Computed values

formula; case; functional; remark; Hirshfeld moment on Li [μ_B]; net spin moment [μ_B]
lone lithium (Li) atom on free-standing pristine graphene, lattice stretched 6% in both in-plane directions; where the adatom comes to rest; r²SCAN+rVV10; the spin state depends on the k-mesh; 0.00; 0